Ti₄Ir₂Co in R-3m, no. 166, neutral Ti monovacancy (V(Ti)) (7-fold site), supercell size: 28 atoms; DFT (r2SCAN) (remark: doubtful); net spin moment of the cell: 1.497 μB
In₂AlP₃ in Cmc2₁, no. 36, (010) surface plane, 10.5-Å-thick slab; DFT-PBEsol; ionization potential: 5.12 eV
CsBi₂F₇ in Cmmm, no. 65, (100) surface plane, 7.3-Å-thick slab; DFT-PBEsol; calculated band gap: 3.76 eV
Cu₃AlS₄ in I-42m, no. 121, neutral Cu monovacancy (V(Cu)) (site 2 of 2), 40 atoms per supercell, pure elements as reference; vdW-DF3-opt2 (remark: doubtful: it includes the strain energy of another functional's geometry); formation energy: 1.63 eV
yavapaiite-type BaZrP₂O₈, Cl substituting for O (Cl(O)) (site 2 of 3), 1 out of 32; DFT (LDA); net spin moment of the cell: 0.958 μB; largest spin moment on one atom: 0.312 μB
Hf₄Se in I-42d, no. 122, (100) surface plane, 16.5-Å-thick slab; hybrid DFT (HSE06); calculated band gap: 0.00 eV
ZrRhAs in Pnma, no. 62, (010) surface plane, 7.8-Å-thick slab; rVV10 (remark: doubtful: it includes the strain energy of another functional's geometry); surface energy: 1.98 J/m2
Pt₂Zn₃Ge₂ in P6₃/mmc, no. 194, In substituting for Zn (In(Zn)) (9-fold site), 1 out of 18; MACE-MPA-0 (machine-learned potential) (remark: doubtful); substitution energy: 0.84 eV
BiSb3Te3S3 in Pm; DFT-PBEsol (remark: doubtful: the cell and its end members may not have kept one structure); energy of mixing from BiSb3S6 and BiSb3Te6 in the P21/m structure: 30.91 meV/atom
ordered Sn₀.₀₆₂₅Ge₀.₁₈₇₅Si₀.₇₅ in P1, no. 1, neutral Ge monovacancy (V(Ge)) (site 1 of 3), supercell size: 48 atoms; DFT (LDA); net spin moment of the cell: 0.000 μB; largest spin moment on one atom: 0.000 μB
ordered In₀.₄Ga₀.₆P₀.₈Sb₀.₂ in Cm, no. 8, Si substituting for P (Si(P)) (site 4 of 4), 1 out of 12; hybrid DFT (HSE06); substitution energy: 1.34 eV
Ba₄SnP in P4/mmm, no. 123, (101) surface plane, 18.2-Å-thick slab; MACE-MPA-0 (machine-learned potential); surface energy: 0.22 J/m2
PtPdNi₂ in R-3m, no. 166, (11-20) surface plane, 6.7-Å-thick slab; hybrid DFT (HSE06) (remark: doubtful); work function: 4.36 eV
L12 VCo₃, Rh substituting for Co (Rh(Co)), 1 out of 24; hybrid DFT (HSE06); density of states within about 0.4 eV of the Fermi level: 0.354 states/eV per atom
rhombohedral lanthanum gallium oxide in R-3c, no. 167; DFT-PBEsol; lattice constant a: 5.523 Å; lattice constant c: 13.27 Å [experiment: a = 5.543, c = 13.437 Å (trigonal)]
Hf₄IrZn₃ in Pmmm, no. 47, neutral Hf monovacancy (V(Hf)) (next to 6 Hf, 2 Ir and 6 Zn), supercell size: 32 atoms; MS-B86bl; density of states within about 0.4 eV of the Fermi level: 0.524 states/eV per atom
ordered Mg₀.₂Hg₀.₄Zn₀.₄Te in R3m, no. 160, Sb substituting for Hg (Sb(Hg)) (site 1 of 2), 1 out of 8; hybrid DFT (HSE06) (remark: doubtful: it includes the strain energy of another functional's geometry); substitution energy: 2.21 eV
LaNiO3 in Imma; HISS; largest spin moment on one atom: 1.280 μB
Ta5Mo4 in P-3m1, Hf substituting for Ta (site 3 of 3), 1 in 20; PET-OMat-S (machine-learned potential); substitution energy: 0.48 eV
CdIn₄P₄S in R3m, no. 160, Ge substituting for In (Ge(In)) (site 4 of 4), 1 out of 16; r²SCAN+D3(BJ)-ATM; substitution energy: 1.53 eV
ordered Ga₀.₅Al₀.₅Bi in R3m, no. 160, (11-20) surface plane, 11.2-Å-thick slab; PET-MAD-S 1.6 (machine-learned potential); surface energy: 0.46 J/m2
carborundum in P3m1, no. 156; evGW@r²SCAN; calculated widest gap near the Fermi level: 2.721 eV; calculated gap between filled and empty levels: 2.721 eV [experiment: SiC (phase not stated): band gap 3.26 eV]
SrRuOsO₆ in P312, no. 149; evGW0@r²SCAN (remark: doubtful: the run may have ended in a false, metastable or unconverged electronic or spin state); calculated widest gap near the Fermi level: 0.364 eV; calculated gap between filled and empty levels: 0.364 eV
BaNiCu₂ in R-3m, no. 166, (11-20) surface plane, 6.2-Å-thick slab; BLYP; work function: 2.00 eV
CaPdNiAl5 in Imm2; SevenNet-0 (machine-learned potential); formation energy: -0.58 eV/atom
ordered Hf₀.₅Ti₁.₅P in I4mm, no. 107; SCAN+rVV10; density of states within about 0.2 eV of the Fermi level: 0.502 states/eV per atom
ordered MgS₀.₂Te₀.₆Se₀.₂ in Cm, no. 8; hybrid DFT (HSE06); mean distance from Se to its 4 nearest neighbours: 2.595 Å; mean distance from Te to its 4 nearest neighbours: 2.776 Å
Ag₇In₆ in R-3m, no. 166, (10-11) surface plane, 4.8-Å-thick slab; DFT (r2SCAN); work function: 4.17 eV
Pb₃Se₂Te in P2/m, no. 10, (110) surface plane, 3.8-Å-thick slab; DFT (LDA); electron affinity: 4.03 eV
Zr₄CO in Pnc2, no. 30, neutral C monovacancy (V(C)), 24 atoms per supercell, pure elements as reference; DFT (LDA) (remark: doubtful: it includes the strain energy of another functional's geometry); formation energy: 1.89 eV
Co7Cu in Imm2; DFT-PBEsol; density of states within about 0.2 eV of the Fermi level: 0.918 states/eV per atom; spin polarisation near the Fermi level: -65.64 %; shear modulus (Hill average): 103.6 GPa; Young's modulus (Hill average): 270.6 GPa; largest spin moment on one atom: 1.665 μB; Poisson's ratio (Hill average): 0.306
Rh₂CoAl₃ in P4/mmm, no. 123, neutral Rh-on-Co antisite (Rh(Co)), supercell size: 24 atoms; PBEsol+SOC; density of states within about 0.4 eV of the Fermi level: 0.330 states/eV per atom; net spin moment of the cell: 0.496 μB; largest spin moment on one atom: 0.232 μB; largest orbital moment on one atom, in size: 0.014 μB